Within rev-vdW-DF2, Al(CH3)2F(ads) on Mo(321) is found to have a ΔZPE_ads of -0.01 eV, a total net Bader charge summed over the adsorbate atoms of -0.32 e, a change in work function due to adsorption of one adsorbate per 1.11 nm² of -0.21 eV and a harmonic ν_max of the adsorbate of 3000 cm⁻¹.